Simulation summary

Compound; System; Theory; Remark; R(Zn-S) in the transition-state geometry, new bond [Å]; Distance between H and O at the transition state, the shorter of two bonds the reaction forms [Å]; TS bond distance H-O, longer of the two bonds formed in the reaction [Å]; d(S–H) at the TS (bond cleaved) [Å]; d(O–H) at the TS (bond cleaved) [Å]; TS bond length r(Zn–O), shortest of 3 bonds broken in the reaction [Å]
OH-covered wurtzite ZnO(0001) with 5.6 bridging OH groups per nm²; reaction OH* + EtSH → SEt* + H2O (surface group's replacement), A = 1.08 nm² per surface cell; r²SCAN+rVV10; "the polar slab has an unscreened field; the saddle covers only a later part of the step"; 2.46; 0.97; 1.18; 2.46; 1.25; 1.98